Formula & Symmetry & System & lab value & Functional & Remark & Result \\
\hline
rhombohedral LaNiCuGa & R3m & -1.5% strain applied along the [1-100] axis & - & r2SCAN & - & mean atomic volume 18.8 Å³ per atom \\
hexagonal CuIn & P6_3/mmc & +3% strain applied along the [1-100] axis & - & r2SCAN & - & mean atomic volume 18.7 Å³ per atom \\
trigonal Zn6S5Te & P3m1 & - & - & EV93 & doubtful & mean high-frequency relative permittivity 5.763; orientationally averaged refractive index in the long-wavelength limit 2.401 \\
trigonal RuCu3Ni2 & P3m1 & - & - & HSE06 & - & density of states N(E) averaged over approximately EF ± 0.2 eV 0.330 states/eV per atom; spin polarization near EF -18.59 %; highest spin moment of any atom 1.132 μ_B \\
TiSi3C4 & P3m1 & +2.4% uniaxial strain along [0001], other dimensions held & - & GFN1-xTB (tight binding) & - & elastic strain energy 6.604 meV per atom; uniaxial tensile stress (negative in compression) 7.679 GPa \\
trigonal Al3As2Sb & P3m1 & - & - & LDA & - & single-crystal elastic constant C13 33.99 GPa; single-crystal elastic constant C33 134.4 GPa; single-crystal elastic constant C44 33.70 GPa; Hill-averaged Poisson ratio 0.258; Vickers hardness (empirical model) 5.789 GPa; polycrystalline longitudinal sound velocity 5.412 km s⁻¹ \\
monoclinic K3Na3H4F2 & Cm & - & - & HSE06 & - & theoretical band gap Eg 4.37 eV \\
YWN3 & Pm & - & - & r2SCAN & - & mean atomic volume 15.3 Å³ per atom \\
orthorhombic InGa3P3As & Amm2 & - & - & r2SCAN & - & theoretical band gap Eg 1.32 eV \\
rhombohedral ZnZrO3 & R-3 & - & - & PBEsol & - & lowest zone-centre optic mode frequency (negative when imaginary) 124.0 1/cm; lattice thermal conductivity at 300 K, averaged over x, y and z 4.221 W m-1 K-1; κL perpendicular to c at 300 K 4.415 W m-1 K-1; lattice contribution to the c-axis thermal conductivity at 300 K 3.833 W m-1 K-1; direction-averaged lattice contribution to the thermal conductivity at 300 K with every element isotopically pure 4.244 W m-1 K-1 \\
monoclinic YAgO2 & P2/m & - & - & rev-vdW-DF2 & doubtful: it includes the strain energy of another functional's geometry & formation energy -2.36 eV atom⁻¹ \\
tetragonal Ni2AuZn3 & P4/mmm & - & - & HSE06 & without LO-TO splitting & maximum zone-center phonon frequency (no LO-TO splitting) 240 1/cm \\
hexagonal PtAgZn6 & P-6m2 & - & - & r2SCAN & - & theoretical band gap Eg 0.00 eV \\
In3AlP2As2 & Amm2 & +1% uniaxial strain along [001] & - & PET-OMAD-S (machine-learned potential) & - & mean atomic volume 25.5 Å³ per atom \\
monoclinic Sr3Ca3GeO8 & C2/m & (001) biaxial strain, ε = -1.5% & - & r2SCAN & - & lowest zone-centre optic mode frequency (negative when imaginary) 77.63 1/cm; mean high-frequency relative permittivity 3.406; orientationally averaged refractive index in the long-wavelength limit 1.845 \\
trigonal Al6P2AsSb3 & P3m1 & - & - & PBEsol & - & mean atomic volume 25.0 Å³ per atom \\
trigonal Bi2Se3 & P-3m1 & - & Bi2Se3 (R-3m): density 7.51 g/cm³ (298 K) & r2SCAN+D3(BJ) & - & mass density 7.365 g/cm3; average nearest-neighbor distance 2.893 Å; lattice parameter along the a axis 4.136 Å; c-axis lattice parameter 9.968 Å; mean Bi-site bond distance (CN = 6) 2.961 Å \\
triclinic Ag2ZnSiS2TeSe & P1 & - & - & MACE-MPA-0 (machine-learned potential) & - & bulk elastic modulus 47 GPa \\
monoclinic CaZnIn & C2/m & - & - & optB88-vdW & - & density of states N(E) averaged over approximately EF ± 0.2 eV 0.407 states/eV per atom \\
rocksalt TiC & Fm-3m & -1.5% strain applied along the [001] axis & - & r2SCAN+rVV10 & - & density of states N(E) averaged over approximately EF ± 0.2 eV 0.127 states/eV per atom; intraband plasma frequency ωp (isotropic average) 3.806 eV; bare in-plane plasma frequency ωp,ab 3.835 eV; free-carrier plasma energy in the c direction 3.748 eV; (ρλ)_avg over directions 23.58 10⁻¹⁶ Ω m²; ρλ perpendicular to the c-axis 23.23 10⁻¹⁶ Ω m² \\
orthorhombic InPO4 & Cmcm & lattice fixed to that of BiPO4 & unstrained InPO4 (orthorhombic, Cmcm): band gap 4.5 eV & r2SCAN+D3(BJ) & - & theoretical band gap Eg 1.47 eV \\
ZrRhBi & F-43m & - & - & TASK & - & directionally averaged hole effective mass (harmonic mean) 0.290 m_e \\
cubic Fr2KLuI6 & Fm-3m & - & - & LDA (VWN) & - & theoretical minimum direct band gap 3.202 eV \\
orthorhombic CsAlSeS & Ama2 & - & - & r2SCAN50 & - & mean atomic volume 35.9 Å³ per atom \\
tetragonal MnGaGe & P4/nmm & sheared by +2.25% between the [110] and [001] axes & unstrained MnGaGe (Cu2Sb type, P4/nmm): ordered moment 1.66 μB (for Mn, M(I) site) & HSE06 & - & density of states N(E) averaged over approximately EF ± 0.2 eV 0.221 states/eV per atom; spin polarization near EF 2.37 %; highest spin moment of any atom 4.022 μ_B; elastic strain energy 1.221 meV per atom; shear stress σs 0.979 GPa \\
monoclinic Cd3Zn2STe4 & Cm & - & - & HSE06 & - & formation energy -0.63 eV atom⁻¹ \\
ScGaN2 & Cm & +2% uniaxial strain along [010] & - & DD-r2SCANH & - & theoretical minimum direct band gap 3.228 eV \\
L12 AuPd3 & - & - & - & r2SCAN & - & lowest zone-centre optic mode frequency (negative when imaginary) 121.6 1/cm \\
monoclinic Nb6Cr & C2/m & -0.5% strain applied along the [100] axis & - & HSE12s & - & theoretical band gap Eg 0.00 eV \\
WVRh6 & P-6m2 & - & - & HSE12 & - & density of states N(E) averaged over approximately EF ± 0.2 eV 0.419 states/eV per atom \\
tetragonal ZrO2 & P4_2/nmc & -2% strain applied along the [001] axis & - & MS-B86bl & - & elastic strain energy 4.019 meV per atom; uniaxial tensile stress (negative in compression) -5.225 GPa \\
Rb3VSe4 & I-43m & - & - & r2SCAN & - & directionally averaged hole effective mass (harmonic mean) 1.205 m_e \\